Simulation summary

Compound	Case	Functional	Remark	Result
amorphous Si3N4 with 4.3 NH2 and 4.3 NH per nm²	reaction [C8H17O3P]H* + Hf(NMe2)4 → [C8H17O3P]Hf(NMe2)3* + HNMe2 (Hf(NMe2)4 = tetrakis(dimethylamido)hafnium) at a full inhibitor layer of octylphosphonic acid (bound by OctPO3H2 + NH2* → PC8H18O3* + NH3; 4.3 per nm²), less one molecule per cell,, 1.16 nm² cell, gas at 10 Pa	transition-state theory on r²SCAN+rVV10	not checked against measurements; from a constrained structure, not a true saddle; its edge-sharing tetrahedra may be unusually reactive; one patch of a glass that a learned potential made; the reference layer relaxed to a lower form; the slab has a lower form; with estimated vibrations	common logarithm of the net per-site reaction rate in s⁻¹ at 150 °C, competition from other reactions ignored -11.9; common logarithm of the net per-site reaction rate in s⁻¹ at 250 °C, competition from other reactions ignored -10.9; common logarithm of the net per-site reaction rate in s⁻¹ at 350 °C, competition from other reactions ignored -10.2
hydroxylated m-ZrO₂(1̄11) with 4.5 bridging OH/nm²	reaction Ru(cymene)(chd) → Ru(cymene)* + chd (Ru(cymene)(chd) = (1,3-cyclohexadiene)(p-cymene)ruthenium), 1.33 nm² cell, gas at 10 Pa	transition-state theory on r²SCAN+rVV10	this method missed its lab check on sticking probabilities; a higher saddle may lie on the way; a lower path may exist; an approximate top, which may be no true saddle; crowded by its periodic images; other bonds change too	common logarithm of the net per-site reaction rate in s⁻¹ at 150 °C, competition from other reactions ignored -16.9; common logarithm of the net per-site reaction rate in s⁻¹ at 250 °C, competition from other reactions ignored -13.8; common logarithm of the net per-site reaction rate in s⁻¹ at 350 °C, competition from other reactions ignored -11.7; common logarithm of the net per-site reaction rate in s⁻¹ at 450 °C, competition from other reactions ignored -10.1
amorphous HfO₂ surface with OH groups at a density of 6.7 nm⁻², following the adsorption step Ru(PhEt)(Et-chd) + O-H* → O-Ru(PhEt)(Et-chd·H)*	reaction Ru(PhEt)(Et-chd·H)* + H2 → Ru(Et-chd·H)(H2)* + PhEt (with further changes of bonds), 1.19 nm² cell, gas at 10 Pa	transition-state theory on r²SCAN+rVV10	not checked against measurements; a lower path may exist; one patch of a glass that a learned potential made; other bonds change too; the precursor's own reaction is doubtful; the saddle covers only part of the step; with estimated vibrations	common logarithm of the net per-site reaction rate in s⁻¹ at 150 °C, competition from other reactions ignored -11.1; common logarithm of the net per-site reaction rate in s⁻¹ at 250 °C, competition from other reactions ignored -8.4; common logarithm of the net per-site reaction rate in s⁻¹ at 350 °C, competition from other reactions ignored -6.6; common logarithm of the net per-site reaction rate in s⁻¹ at 450 °C, competition from other reactions ignored -5.3
bare W(110)	reaction SiH2(NEt2)2 → SiH(NEt2)2* + H* (SiH2(NEt2)2 = bis(diethylamino)silane) at a full inhibitor layer of aniline (bound by aniline → C6H6N* + ½ H2; 2.7 per nm²), less one molecule per cell,, 1.48 nm² cell, gas at 10 Pa	transition-state theory on rev-vdW-DF2//r²SCAN+rVV10	not checked against measurements; an unconfirmed saddle; assumes that the H is carried off; with estimated vibrations	common logarithm of the net per-site reaction rate in s⁻¹ at 150 °C, competition from other reactions ignored 4.3; common logarithm of the net per-site reaction rate in s⁻¹ at 250 °C, competition from other reactions ignored 4.2; common logarithm of the net per-site reaction rate in s⁻¹ at 350 °C, competition from other reactions ignored 4.2